The reaction O-H* + HfCl4 → O-HfCl3* + HCl at a full inhibitor layer of butanethiol (bound by BuSH + OH* → C4H9S* + H2O; 3.8 per nm²) on hydroxylated monoclinic HfO2(-111), with 2.3 terminal OH and 2.3 bridging OH per nm² (1.31 nm² cell) was studied in HSE06-D3(BJ)//r2SCAN+rVV10 (remark: not checked against measurements; other bonds change too), where its reaction energy (from the separated reactants to the separated products) equals -0.37 eV.